First-principles data

Ba2Pd3Sn4Bi (P-4m2); r2SCAN; volumetric mass density: 8.03 g cm⁻³
MoZnF6 (P-31c); r2SCAN+U; volumetric mass density: 4.45 g cm⁻³
C18H14N4O6Zn (P-1); r2SCAN+rVV10; volumetric mass density: 1.87 g cm⁻³
Ta2MnSr3O9 (P-3m1); r2SCAN+U; volumetric mass density: 6.86 g cm⁻³
Bi4Pd3RhSr2 (P-4m2); r2SCAN+rVV10; volumetric mass density: 9.58 g cm⁻³
InCuZr4C2 (P-6m2); r2SCAN; volumetric mass density: 6.87 g cm⁻³
Sr2CaB2O6 (R-3m); r2SCAN; volumetric mass density: 3.91 g cm⁻³
GaLaBaSe4 (P2_1/m); r2SCAN+rVV10; volumetric mass density: 5.46 g cm⁻³